{"compound": "ScAuAg", "space_group": "No. 123", "method": "SevenNet-0 (machine-learned potential)", "K_0 [GPa]": 101}
{"compound": "Au2Zn2Al", "space_group": "No. 13", "system": "germanium substituting for aluminum (Ge(Al)), 1-in-6 replacement", "method": "r²SCAN+SOC", "density of electronic states g(E) within roughly 0.4 eV on either side of the Fermi level [states/eV per atom]": 0.278}
{"compound": "SrMgZn2F8", "space_group": "No. 65", "system": "(010)-oriented surface, 7.0 Å slab", "method": "HSE06 hybrid DFT", "mean NN distance [Å]": 2.011, "film thickness (nucleus to nucleus) [Å]": 6.340, "shortest interatomic distance [Å]": 1.896}
{"compound": "GaB3N2P2", "space_group": "No. 8", "system": "neutral phosphorus monovacancy (V(P)) (next to 2 B), 32-atom host supercell", "method": "MS-B86bl", "density of electronic states g(E) within roughly 0.4 eV on either side of the Fermi level [states/eV per atom]": 0.141}
{"compound": "V5FeC2", "space_group": "No. 31", "method": "PBEsol+DMFT", "maximum dynamically screened moment of a d shell in the paramagnetic state [Bohr magnetons]": 0.459, "largest unscreened (instantaneous) d-shell local moment [Bohr magnetons]": 1.829, "quasiparticle mass renormalisation": 1.340}
{"compound": "K5H3F2", "space_group": "No. 12", "system": "(110)-oriented surface, 14.6 Å slab", "method": "PBEsol+D3", "surface energy γ [J/m^2]": 0.59}
{"compound": "YPt2Si", "space_group": "Pnma", "system": "(100) surface, 3.6 Å film", "method": "r²SCAN+SOC", "work function [eV]": 4.13}
{"compound": "Mg3Ni5O8", "space_group": "No. 166", "system": "palladium substituting for nickel (Pd(Ni)) (site 1 of 3), 1-in-10 replacement", "method": "HISS", "remark": "not the ground state", "theoretical maximum bandgap in the neighbourhood of the Fermi energy [eV]": 4.196, "theoretical HOMO-LUMO gap [eV]": 4.196, "total spin moment per cell [Bohr magnetons]": 16, "largest atomic spin magnetic moment [Bohr magnetons]": 1.774}